{"formula": "OH-terminated α-cristobalite SiO2(101) with 4.9 single Si-OH groups per nm²", "case": "band of the O-H stretch of weakly hydrogen-bonded OH bonded to Si (the higher in wavenumber of 2 such; 2 modes per cell) at the reacting site before the step Ru(chd)(CO)3 → Ru(chd)(CO)2* + CO (chd = 1,3-cyclohexadiene), A_cell = 1.6 nm²", "xc": "r2SCAN+rVV10", "remark": "such values missed their lab check in r2SCAN+rVV10; rough for a hydrogen-bonded group", "anharmonic frequency (Morse estimate) [1/cm]": 3582}